Computed values

Formula  Case  Method  Remark  Br–Al(ads) bond length [angstrom]
(2×1)-reconstructed Si(100) surface with each dimer atom capped by one Br  surface Br atom (bonded to Al of the adsorbate; 2.8 Å above the adsorbate-free surface's top heavy atom) beside reacted AlMe2Cl (split into CH3AlBrCl (with Br from the slab, with no bond to the surface) and CH3 (on Si)), surface coverage 0.85 nm⁻²  r2SCAN+rVV10  other products may be lower  2.26